Simulation summary

| crystal | symmetry | case | theory | remark | result |
|---|---|---|---|---|---|
| a regular O atom near the interface of amorphous Al2O3 on amorphous InGaZn4O7 | - | 6.4 Å into the amorphous InGaZn4O7 from interface 1, total charge +1, reaction: O-H → H on another O, sought towards the channel's middle | HSE06 + transition-state theory with a kT/h prefactor | one path at one site in one model; not checked against measurements | log10(k_f/s⁻¹) with zero-point energy correction at 125 °C 7.4; log10(k_f/s⁻¹) with zero-point energy correction at 400 °C 9.9 |
| ClF₃ adsorbed on amorphous Si₃N₄ with 4.3 NH₂ and 4.3 NH per nm² | - | coverage 0.86 per nm², intact | r²SCAN+rVV10 | one small patch, and a learned potential made the glass; the surface is metastable, as it has a lower form; at best metastable, as a reacted form is lower in r2SCAN+rVV10 | shortest Cl(adsorbate)-N(surface) bond length 2.09 Å; min. d(H···F), H-bond with surface N-H as the donor 1.96 Å; largest Cl-F bond length change, adsorbed minus free molecule 0.177 Å |
| HfO₂/GaAs(001) stack (Ga-terminated substrate) | - | As atom (bonded to 4 Ga at 2.38 to 2.44 Å; 2.2 Å into the GaAs from the interface) in a stack | r²SCAN ΔSCF on HSE06 geometries | atoms' shifts narrowly missed their lab check; one small model of the interface | arsenic 3d binding energy minus its average over the interior of the GaAs -0.22 eV |
| substitutional Ge on the Si site near the a-SiO₂/a-InGaZnO₄ interface, model 2 | - | 2.5 Å into the amorphous SiO2 from interface 1 | hybrid DFT (HSE06) | one site in one model; shallow levels aren't counted | lowest-formation-energy charge state across the whole amorphous InGaZnO₄ band gap 0.00 e |
| B19 MoIr | Pmma, #51 | - | r²SCAN with spin–orbit coupling | not checked against measurements | Sharvin conductance per unit area through the (111) plane 1.07 ×10¹⁵ S/m²; average Sharvin conductance per unit area over all plane orientations 1.02 ×10¹⁵ S/m² |
| hydroxylated monoclinic HfO2(-111), with 2.3 terminal OH and 2.3 bridging OH per nm² | - | surface Hf atom (bonded to 6 O, and to Se of the adsorbate; 1.7 Å below the adsorbate-free surface's top heavy atom) beside reacted H2Se (split into HSe (on Hf) and H (on O)), coverage 0.76 per nm² | PBEsol ΔSCF on r²SCAN+rVV10 geometries | its lab check passed, but had no case like this; its calibration, in a metal, may not carry over; other products may be lower; less sure for a transition metal in a compound | Hf 4f7/2 XPS binding energy referred to the vacuum level of the surface before adsorption and calibrated to a single measured peak 20.95 eV |
| cyclo[CH(SiCl₂)CHCHCHCH] on Si-terminated tetragonal MoSi₂(112) | - | - | rev-vdW-DF2 | the surface itself rearranges | shortest adsorbate-to-substrate Si–Mo bond distance 2.56 Å; shortest Si_ads–Si_surf distance 2.82 Å; shortest adsorbate-to-substrate C–Si bond distance 1.94 Å; r_max(Cl–Si), adsorbate-internal bonds 2.17 Å; Si–C bond distance in the adsorbate 1.91 Å; d_max(C-C) within the adsorbate 1.56 Å |
| SiOH adsorbed on W(110) | - | - | r²SCAN+rVV10//rev-vdW-DF2 | the same calculation in rev-vdW-DF2 missed its lab check | formation energy (gas-phase references: H₂O, SiH₄, H₂) -2.70 eV |
| anatase TiO2 | I41/amd | interstitial Pt | r²SCAN with HSE06 band edges | a lower state may be missing; an unsure finite-size correction; the carriers may be the host's own; a charge may not be stable | ZPL energy for electron capture by the +5 charge state 3.19 eV; Franck–Condon shift for electron capture at charge +5 0.65 eV; average vibrational quantum for electron capture by a centre of charge +5 76 meV; S (Huang–Rhys, lower bound) for e⁻ capture at q = +5 8.5; classical NMP barrier (e⁻ capture, initial charge state +5) 2.50 eV; full width at half maximum of the emission band at 300 K for electron capture at charge +5 0.55 eV |
| F at an interstitial site in amorphous InGaZnO₄ formed by cooling at 270 K/ps | - | at a site where it rests at charge -1 as a fluoride ion, with F bonded to In at 2.17 Å, In at 2.17 Å, Zn at 2.27 Å, Fermi level at the conduction band minimum, against ½F2 | HSE06 (relaxed in HSE06) | a learned potential made the glass; not checked against measurements; one site in one model | ΔE_f (charge -1) -3.19 eV |
| bare α-quartz SiO2(0001), closed by siloxane bridges | - | recoil ejection of Si from the surface, kick along the outward normal to the Si atom, which has 4 Si-O bonds to the surface and lies 0.63 Å below the highest atom, 1.44 nm² cell at 0 K | HSE06 on r²SCAN geometries | not checked against measurements | rigid dissociation energy for loss of neutral Si (no atoms relaxed) 20.78 eV |
| H-covered Si(110) | - | reaction AsH3(g) + H* → AsH2* + H2(g) (exchange with a surface group; the two bonds swap partners) at a surface Si atom, 1.25 nm² cell | transition-state theory on r²SCAN+rVV10 | not checked against measurements | log10(rate/s⁻¹) per free site from the gas at 1 Torr, 400 °C -11.4; log10(rate/s⁻¹) per free site from the gas at 1 Torr, 600 °C -8.0; log10(rate/s⁻¹) per free site from the gas at 1 Torr, 800 °C -5.9; log10(rate/s⁻¹) per free site from the gas at 1 Torr, 1000 °C -4.3 |